DFT results

amorphous SiO2 surface with an OH density of 4.1 nm⁻², HfCl4 adsorbed on a full inhibitor layer of phenylphosphonic acid (bound by PhPO3H2 + OH* → PC6H6O3* + H2O; 3.4 per nm²), A = 1.45 nm² per cell
functional: transition-state theory on ωB97M-V//r²SCAN+rVV10
remark: not checked against measurements; one patch of a glass that a learned potential made; the slab has a lower form; with estimated vibrations
Arrhenius activation energy of molecular desorption at 250 °C: 1.82 eV
log10 of the first-order rate constant for molecular desorption in s⁻¹ at 150 °C: -3.8
log10 of the first-order rate constant for molecular desorption in s⁻¹ at 250 °C: 0.4
log10 of the first-order rate constant for molecular desorption in s⁻¹ at 350 °C: 3.2

Pt (111), bare, (cyclopentadienyl)tris(dimethylamido)hafnium adsorbed, A = 1.07 nm² per cell
functional: transition-state theory on rev-vdW-DF2//r²SCAN+rVV10
remark: this method missed its lab check on desorption; its electronic state is in doubt
Arrhenius activation energy of molecular desorption at 250 °C: 2.48 eV
log10 of the first-order rate constant for molecular desorption in s⁻¹ at 150 °C: -6.2
log10 of the first-order rate constant for molecular desorption in s⁻¹ at 250 °C: -0.5
log10 of the first-order rate constant for molecular desorption in s⁻¹ at 350 °C: 3.3
log10 of the first-order rate constant for molecular desorption in s⁻¹ at 450 °C: 6.0

θ-TaN(0001), with a full layer of NH in the places of the next N, tetrakis(dimethylamido)hafnium adsorbed, 0.89 nm² cell
functional: transition-state theory on rev-vdW-DF2//r²SCAN+rVV10
remark: not checked against measurements; a structure isn't fully relaxed; its electronic state is in doubt
Arrhenius activation energy of molecular desorption at 250 °C: 0.69 eV
log10 of the first-order rate constant for molecular desorption in s⁻¹ at 150 °C: 11.3
log10 of the first-order rate constant for molecular desorption in s⁻¹ at 250 °C: 12.9

amorphous HfO2 surface with an OH density of 6.7 nm⁻², MoCl5 adsorbed on a full inhibitor layer of acetylacetone (enol) (bound by Hacac + OH* → C5H7O2* + H2O; 3.3 per nm²), A = 1.19 nm² per cell
functional: transition-state theory on r²SCAN+rVV10
remark: not checked against measurements; an electron may have moved between the precursor and the surface; one patch of a glass that a learned potential made; the adsorbed precursor is ionized, so this holds only at about one per cell; with estimated vibrations
Arrhenius activation energy of molecular desorption at 400 °C: 0.82 eV
log10(ν_des / s⁻¹) for desorption of the intact molecule at 400 °C: 16.4
log10 of the first-order rate constant for molecular desorption in s⁻¹ at 250 °C: 8.4
log10 of the first-order rate constant for molecular desorption in s⁻¹ at 400 °C: 10.2
log10 of the first-order rate constant for molecular desorption in s⁻¹ at 550 °C: 11.3

(0001)-oriented Ru with a (2×2) superstructure of hcp-bound O (one O per four surface Ru atoms), bis(ethylcyclopentadienyl)ruthenium adsorbed on a full inhibitor layer of aniline (bound by aniline → C6H6N* + ½ H2; 4.0 per nm²), less one molecule per cell,, A = 1.76 nm² per cell
functional: transition-state theory on r²SCAN+rVV10
remark: not checked against measurements; with estimated vibrations
Arrhenius activation energy of molecular desorption at 250 °C: 0.76 eV
log10(ν_des / s⁻¹) for desorption of the intact molecule at 250 °C: 18.2
log10 of the first-order rate constant for molecular desorption in s⁻¹ at 150 °C: 9.2
log10 of the first-order rate constant for molecular desorption in s⁻¹ at 250 °C: 10.9
log10 of the first-order rate constant for molecular desorption in s⁻¹ at 350 °C: 12.1

TiN(100) (clean surface), bis(ethylcyclopentadienyl)ruthenium adsorbed on a full inhibitor layer of CF3C2H4SH (bound by CF3C2H4SH → C3H4SF3* + ½ H2; 5.6 per nm²), A = 1.78 nm² per cell
functional: transition-state theory on r²SCAN+rVV10
remark: not checked against measurements; with estimated vibrations
Arrhenius activation energy of molecular desorption at 250 °C: 0.58 eV
log10(ν_des / s⁻¹) for desorption of the intact molecule at 250 °C: 18.2
log10 of the first-order rate constant for molecular desorption in s⁻¹ at 150 °C: 11.3
log10 of the first-order rate constant for molecular desorption in s⁻¹ at 250 °C: 12.7

amorphous InGaZnO4 surface with an OH density of 6.9 nm⁻², bis(ethylcyclopentadienyl)ruthenium adsorbed on a full inhibitor layer of aniline (bound by aniline + OH* → C6H6N* + H2O; 4.3 per nm²), less one molecule per cell,, A = 1.16 nm² per cell
functional: transition-state theory on HSE06-D3(BJ)//r²SCAN+rVV10
remark: not checked against measurements; crowded by its periodic images; one patch of a glass that a learned potential made; the slab has a lower form; with estimated vibrations
Arrhenius activation energy of molecular desorption at 250 °C: 0.84 eV
log10 of the first-order rate constant for molecular desorption in s⁻¹ at 150 °C: 8.2
log10 of the first-order rate constant for molecular desorption in s⁻¹ at 250 °C: 10.2
log10 of the first-order rate constant for molecular desorption in s⁻¹ at 350 °C: 11.4

Cu (111), bare, bis(cyclopentadienyl)dimethylhafnium adsorbed on a full inhibitor layer of pyridine (bound by pyridine → C5H4N* + ½ H2; 4.7 per nm²), A = 1.48 nm² per cell
functional: transition-state theory on r²SCAN+rVV10
remark: not checked against measurements; with estimated vibrations
Arrhenius activation energy of molecular desorption at 250 °C: 0.51 eV
log10(ν_des / s⁻¹) for desorption of the intact molecule at 250 °C: 17.8
log10 of the first-order rate constant for molecular desorption in s⁻¹ at 150 °C: 11.8
log10 of the first-order rate constant for molecular desorption in s⁻¹ at 250 °C: 12.9

Mo(110) surface covered by half a monolayer of oxygen on triply coordinated sites in a (2×1) pattern, MoCl5 adsorbed on a full inhibitor layer of butanethiol (bound by BuSH → C4H9S* + ½ H2; 5.0 per nm²), A = 1.82 nm² per cell
functional: transition-state theory on rev-vdW-DF2//r²SCAN+rVV10
remark: not checked against measurements; each molecule is taken to wait as the bound ion; the adsorbed precursor is ionized, so this holds only at about one per cell; with estimated vibrations
Arrhenius activation energy of molecular desorption at 400 °C: 1.17 eV
log10 of the first-order rate constant for molecular desorption in s⁻¹ at 250 °C: 5.6
log10 of the first-order rate constant for molecular desorption in s⁻¹ at 400 °C: 8.1
log10 of the first-order rate constant for molecular desorption in s⁻¹ at 550 °C: 9.7

Ir (111), bare, tetrakis(dimethylamido)hafnium adsorbed on a full inhibitor layer of aniline (bound by aniline → aniline*; 1.3 per nm²), A = 1.59 nm² per cell
functional: transition-state theory on r²SCAN+rVV10
remark: not checked against measurements; with estimated vibrations
Arrhenius activation energy of molecular desorption at 250 °C: 1.24 eV
log10(ν_des / s⁻¹) for desorption of the intact molecule at 250 °C: 19.1
log10 of the first-order rate constant for molecular desorption in s⁻¹ at 150 °C: 4.3
log10 of the first-order rate constant for molecular desorption in s⁻¹ at 250 °C: 7.1
log10 of the first-order rate constant for molecular desorption in s⁻¹ at 350 °C: 9.0

model native oxide of Mo: a-MoO3, 4.1 OH nm⁻², bis(ethylcyclopentadienyl)ruthenium adsorbed on a full inhibitor layer of acetic acid (bound by AcOH + OH* → C2H3O2* + H2O; 4.1 per nm²), A = 1.46 nm² per cell
functional: transition-state theory on r²SCAN+rVV10
remark: not checked against measurements; a structure isn't fully relaxed; its electronic state is in doubt; one patch of a glass that a learned potential made; the reference layer relaxed to a lower form; with estimated vibrations
Arrhenius activation energy of molecular desorption at 250 °C: 0.58 eV
log10(ν_des / s⁻¹) for desorption of the intact molecule at 250 °C: 18.2
log10 of the first-order rate constant for molecular desorption in s⁻¹ at 150 °C: 11.3
log10 of the first-order rate constant for molecular desorption in s⁻¹ at 250 °C: 12.6

hydroxylated (0001) face of hexagonal La2O3 at an areal OH density of 10.0 nm⁻², tetrakis(dimethylamido)hafnium adsorbed, A = 1.20 nm² per cell
functional: transition-state theory on optB88-vdW//r²SCAN+rVV10
remark: not checked against measurements; includes a rearrangement of the surface; the slab has a lower form; the surface has many forms, and lower ones may exist
Arrhenius activation energy of molecular desorption at 250 °C: 1.73 eV
log10 of the first-order rate constant for molecular desorption in s⁻¹ at 150 °C: 4.2
log10 of the first-order rate constant for molecular desorption in s⁻¹ at 250 °C: 8.1
log10 of the first-order rate constant for molecular desorption in s⁻¹ at 350 °C: 10.8
log10 of the first-order rate constant for molecular desorption in s⁻¹ at 450 °C: 12.7

amorphous Si3N4 with 4.3 NH2 and 4.3 NH per nm², bis(ethylcyclopentadienyl)ruthenium adsorbed on a full inhibitor layer of phenol (bound by phenol → C6H5O* + H*; 1.7 per nm²), 1.16 nm² cell
functional: transition-state theory on HSE06-D3(BJ)//r²SCAN+rVV10
remark: not checked against measurements; one patch of a glass that a learned potential made; the slab has a lower form; with estimated vibrations
Arrhenius activation energy of molecular desorption at 250 °C: 1.09 eV
log10 of the first-order rate constant for molecular desorption in s⁻¹ at 150 °C: 5.3
log10 of the first-order rate constant for molecular desorption in s⁻¹ at 250 °C: 7.8
log10 of the first-order rate constant for molecular desorption in s⁻¹ at 350 °C: 9.4

bare NiAl(110), butanethiol adsorbed, 0.92 nm² cell
functional: transition-state theory on r²SCAN+rVV10
remark: not checked against measurements
Arrhenius activation energy of molecular desorption at 250 °C: 0.87 eV
log10(ν_des / s⁻¹) for desorption of the intact molecule at 250 °C: 17.7
log10 of the first-order rate constant for molecular desorption in s⁻¹ at 150 °C: 7.3
log10 of the first-order rate constant for molecular desorption in s⁻¹ at 250 °C: 9.3
log10 of the first-order rate constant for molecular desorption in s⁻¹ at 350 °C: 10.6
log10 of the first-order rate constant for molecular desorption in s⁻¹ at 450 °C: 11.5

model ruthenium native oxide, disordered RuO2 on Ru(0001), OH density 3.8 per nm², bis(ethylcyclopentadienyl)ruthenium adsorbed on a full inhibitor layer of pyridine (bound by pyridine → pyridine*; 1.9 per nm²), less one molecule per cell,, A = 1.57 nm² per cell
functional: transition-state theory on optB88-vdW//r²SCAN+rVV10
remark: not checked against measurements; its electronic state is in doubt; one patch of a glass that a learned potential made; with estimated vibrations
Arrhenius activation energy of molecular desorption at 250 °C: 1.56 eV
log10 of the first-order rate constant for molecular desorption in s⁻¹ at 150 °C: -0.4
log10 of the first-order rate constant for molecular desorption in s⁻¹ at 250 °C: 3.2
log10 of the first-order rate constant for molecular desorption in s⁻¹ at 350 °C: 5.6

bare Rh(111), tricarbonyl(trimethylenemethane)ruthenium adsorbed on a full inhibitor layer of aniline (bound by aniline → C6H6N* + ½ H2; 3.0 per nm²), 0.99 nm² cell
functional: transition-state theory on optB88-vdW//r²SCAN+rVV10
remark: not checked against measurements; its electronic state is in doubt; r2SCAN+rVV10's magnetism here may be an artefact; with estimated vibrations
Arrhenius activation energy of molecular desorption at 250 °C: 0.80 eV
log10 of the first-order rate constant for molecular desorption in s⁻¹ at 150 °C: 8.0
log10 of the first-order rate constant for molecular desorption in s⁻¹ at 250 °C: 9.9
log10 of the first-order rate constant for molecular desorption in s⁻¹ at 350 °C: 11.1

W (110), bare, MoCl5 adsorbed on a full inhibitor layer of phenol (bound by phenol → C6H5O* + ½ H2; 2.7 per nm²), less one molecule per cell,, A = 1.48 nm² per cell
functional: transition-state theory on rev-vdW-DF2//r²SCAN+rVV10
remark: not checked against measurements; with estimated vibrations
Arrhenius activation energy of molecular desorption at 400 °C: 4.04 eV
log10 of the first-order rate constant for molecular desorption in s⁻¹ at 250 °C: -20.3
log10 of the first-order rate constant for molecular desorption in s⁻¹ at 400 °C: -11.6
log10 of the first-order rate constant for molecular desorption in s⁻¹ at 550 °C: -6.1

wurtzite-type CoO(0001) surface with a bridging OH coverage of 5.7 nm⁻² (model of the native oxide of Co), MoO2Cl2 adsorbed on a full inhibitor layer of acetylacetone (enol) (bound by Hacac + OH* → C5H7O2* + H2O; 2.8 per nm²), A = 1.40 nm² per cell
functional: transition-state theory on optB88-vdW//r²SCAN+rVV10
remark: not checked against measurements; this method nearly closes the oxide's gap; with estimated vibrations
Arrhenius activation energy of molecular desorption at 400 °C: 2.46 eV
log10 of the first-order rate constant for molecular desorption in s⁻¹ at 250 °C: -6.0
log10 of the first-order rate constant for molecular desorption in s⁻¹ at 400 °C: -0.7
log10 of the first-order rate constant for molecular desorption in s⁻¹ at 550 °C: 2.6

clean amorphous Al2O3, (1-ethyl-1,4-cyclohexadiene)(ethylbenzene)ruthenium adsorbed, A = 1.11 nm² per cell
functional: transition-state theory on rev-vdW-DF2//r²SCAN+rVV10
remark: this method missed its lab check on desorption; crowded by its periodic images; includes a rearrangement of the surface; one patch of a glass that a learned potential made
Arrhenius activation energy of molecular desorption at 250 °C: 1.57 eV
log10 of the first-order rate constant for molecular desorption in s⁻¹ at 150 °C: 0.2
log10 of the first-order rate constant for molecular desorption in s⁻¹ at 250 °C: 3.8
log10 of the first-order rate constant for molecular desorption in s⁻¹ at 350 °C: 6.2
log10 of the first-order rate constant for molecular desorption in s⁻¹ at 450 °C: 7.9

a-WO3 with 4.1 OH/nm² (W native oxide model), MoCl5 adsorbed on a full inhibitor layer of ethanol (bound by EtOH + OH* → C2H5O* + H2O; 3.4 per nm²), less one molecule per cell,, A = 1.46 nm² per cell
functional: transition-state theory on r²SCAN+rVV10
remark: not checked against measurements; one patch of a glass that a learned potential made; with estimated vibrations
Arrhenius activation energy of molecular desorption at 400 °C: 0.99 eV
log10(ν_des / s⁻¹) for desorption of the intact molecule at 400 °C: 17.7
log10 of the first-order rate constant for molecular desorption in s⁻¹ at 250 °C: 8.1
log10 of the first-order rate constant for molecular desorption in s⁻¹ at 400 °C: 10.3
log10 of the first-order rate constant for molecular desorption in s⁻¹ at 550 °C: 11.6

bare CoSi2(111) with the surface stacking sequence Si/Co/Si, MoCl5 adsorbed on a full inhibitor layer of (dimethylamino)trimethylsilane (bound by SiMe3(NMe2) → SiC5H14N* + H*; 2.7 per nm²), less one molecule per cell,, A = 1.10 nm² per cell
functional: transition-state theory on optB88-vdW//r²SCAN+rVV10
remark: not checked against measurements; the adsorbed precursor is ionized, so this holds only at about one per cell; with estimated vibrations
Arrhenius activation energy of molecular desorption at 400 °C: 1.42 eV
log10 of the first-order rate constant for molecular desorption in s⁻¹ at 250 °C: 3.1
log10 of the first-order rate constant for molecular desorption in s⁻¹ at 400 °C: 6.2
log10 of the first-order rate constant for molecular desorption in s⁻¹ at 550 °C: 8.1